Simulation summary

- Cu3WTi4 in P4/mmm: HSE density of states N(E) averaged over approximately E_F ± 0.2 eV 0.573 states/eV per atom, spin polarisation in the vicinity of the Fermi level 4.76 %, largest on-site spin moment 1.007 μ_B
- Sn2ReHfS8 in C2/m: GAM ΔE_f -0.31 eV atom⁻¹